Simulation summary

[r2SCAN+rVV10] β-Si3N4(0001) surface with OH and NH densities of 6.0 and 6.0 nm⁻², respectively, (benzene)(1,3-cyclohexadiene)ruthenium adsorbed, surface cell area 1.50 nm² (remark: the slab has a lower form): shortest distance from the molecule's Ru to the surface's H = 2.64 Å, net Bader charge of the adsorbed molecule = 0.07 e